First-principles data

According to r2SCAN with semicore states, a Ga atom (bonded to 4 O at 1.83 to 1.90 Å) (the 3rd highest in coupling of 3 such) in Ga-Zn-O in the amorphous phase (Ga:Zn at. ratio 2:1) (pristine, quenched model 6) (remark: such values missed their lab check; a learned potential made the glass) has a ⁷¹Ga quadrupole coupling C_Q (eQV_zz/h) of -18.1 MHz. At the LAK on r2SCAN geometries level, a Ga atom (bonded to 4 O at 1.82 to 1.88 Å) in amorphous Ga-Zn oxide (Ga:Zn = 5:1) (defect-free, quenched sample 7) (remark: such values missed their lab check; a learned potential made the glass) shows a ⁷¹Ga quadrupole coupling C_Q (eQV_zz/h) of 14.7 MHz. According to r2SCAN meta-GGA, a Ga atom (bonded to 4 O; 2.56 Å from the defect) at interstitial H (charge +1; as a hydroxyl; nearest metals Zn at 2.5 Å, Ga at 2.6 Å, In at 2.6 Å, In at 2.7 Å and In at 2.7 Å) in amorphous In-Ga-Zn oxide (In:Ga:Zn = 2:3:1) (remark: such values missed their lab check; a learned potential made the glass) has a ⁷¹Ga quadrupole coupling C_Q (eQV_zz/h) of -17.1 MHz and an EFG asymmetry parameter η of 0.85. At the LAK on r2SCAN geometries level, a Ga atom (bonded to 5 O; to 4 O without the defect; 2.48 Å from the defect) at an O vacancy holding two H (charge +2; as one H on metal and a hydroxyl; the missing O was bonded to 2 Ga and 1 Zn; nearest metals Ga at 1.8 Å, Ga at 1.9 Å, Zn at 2.6 Å, Ga at 2.9 Å and Ga at 3.7 Å) in a-InGaZnO (In:Ga:Zn = 1:4:1) (remark: such values missed their lab check; a learned potential made the glass) shows a ⁷¹Ga quadrupole coupling C_Q (eQV_zz/h) of 13.3 MHz. According to HSE06 on r2SCAN geometries, a Ga atom (bonded to 4 O; to 5 O without the defect; 3.94 Å from the defect) at an O vacancy holding one H (charge +1; as H on metal; the missing O was bonded to 1 Ga and 3 Zn; nearest metals Zn at 2.0 Å, Zn at 2.0 Å, Ga at 2.1 Å, Zn at 2.1 Å and Ga at 3.2 Å) in amorphous Ga-Zn oxide (Ga:Zn = 1:1) (remark: such values missed their lab check; a learned potential made the glass) has a ⁷¹Ga quadrupole coupling C_Q (eQV_zz/h) of 33.5 MHz. At the HSE06 on r2SCAN geometries level, a Ga atom (bonded to 6 O; 3.99 Å from the defect) at interstitial H (charge -1; as H on metal; nearest metals Ga at 1.5 Å, Ga at 1.9 Å, Ga at 2.8 Å, In at 3.0 Å and Ga at 3.1 Å) in In-Ga-O in the amorphous phase (In:Ga at. ratio 1:2) (remark: such values missed their lab check; a learned potential made the glass; usually not the lowest form at this charge) shows a ⁷¹Ga quadrupole coupling C_Q (eQV_zz/h) of -24.5 MHz. At the LAK on r2SCAN geometries level, a Ga atom (with a share of the trapped electrons; neighbours O at 1.86, 1.95 and 1.98 Å; nearest metal In at 2.62 Å; 1.84 Å from the defect) at an O vacancy holding one H (charge -1; as H on metal; the missing O was bonded to 3 In and 1 Ga; nearest metals Ga at 1.8 Å, In at 2.2 Å, In at 2.4 Å, In at 2.5 Å and Ga at 3.4 Å) in amorphous In-Ga-Zn oxide (In:Ga:Zn = 2:1:2) (remark: such values missed their lab check; a learned potential made the glass; it may ionize in a larger cell; metals trap two of the electrons, and in HSE06 such forms are almost never as stable as charge +1) shows a ⁷¹Ga quadrupole coupling C_Q (eQV_zz/h) of -27.8 MHz and an EFG asymmetry parameter η of 0.35. According to LAK on r2SCAN geometries, a Ga atom (bonded to 4 O; 3.71 Å from the defect) at an O vacancy (charge +2; the missing O was bonded to 3 Ga; nearest metals Ga at 2.4 Å, Ga at 2.5 Å, Ga at 2.7 Å, Ga at 3.1 Å and Ga at 3.7 Å) in non-crystalline Ga₂O₃ (remark: such values missed their lab check; a learned potential made the glass; includes a lasting rearrangement of the glass) has a ⁷¹Ga quadrupole coupling C_Q (eQV_zz/h) of -23.4 MHz. At the LAK on r2SCAN geometries level, a Ga atom (bonded to 5 O at 1.88 to 2.04 Å) in a-InGaZnO (In:Ga:Zn = 1:2:1) (pristine, quenched model 7) (remark: such values missed their lab check; a learned potential made the glass; the sign means little, as η is near 1) shows a ⁷¹Ga quadrupole coupling C_Q (eQV_zz/h) of 8.4 MHz. According to HSE06 on r2SCAN geometries, a Ga atom (bonded to 5 O; 3.46 Å from the defect) at an O vacancy (charge +2; the missing O was bonded to 2 In and 1 Ga; nearest metals In at 2.0 Å, In at 2.3 Å, Ga at 2.5 Å, In at 3.1 Å and In at 3.4 Å) in amorphous In-Ga-Zn oxide (In:Ga:Zn = 2:1:1) (remark: such values missed their lab check; a learned potential made the glass; includes a lasting rearrangement of the glass) has a ⁷¹Ga quadrupole coupling C_Q (eQV_zz/h) of -23.1 MHz. At the HSE06 on r2SCAN geometries level, a Ga atom (bonded to 4 O; to 5 O without the defect; 3.47 Å from the defect) at an O vacancy holding one H (charge -1; as H on metal; the missing O was bonded to 3 In and 1 Zn; nearest metals In at 2.1 Å, In at 2.1 Å, In at 2.4 Å, Zn at 2.4 Å and Zn at 3.0 Å) in amorphous InGaZnO4 (remark: such values missed their lab check; a learned potential made the glass; it may ionize in a larger cell; metals trap two of the electrons, and in HSE06 such forms are almost never as stable as charge +1) shows a ⁷¹Ga quadrupole coupling C_Q (eQV_zz/h) of -25.3 MHz. At the r2SCAN meta-GGA level, a Ga atom (with a share of the trapped electrons; neighbours O at 1.88, 1.97 and 1.99 Å; nearest metal Ga at 2.63 Å; 1.53 Å from the defect) at an O vacancy (charge 0; the missing O was bonded to 3 Ga; nearest metals Ga at 1.5 Å, Ga at 1.7 Å, Ga at 1.9 Å, Ga at 3.6 Å and Ga at 3.6 Å) in In-Ga-O in the amorphous phase (In:Ga at. ratio 1:5) (remark: such values missed their lab check; a learned potential made the glass) shows a ⁷¹Ga quadrupole coupling C_Q (eQV_zz/h) of -25.0 MHz and an EFG asymmetry parameter η of 0.39.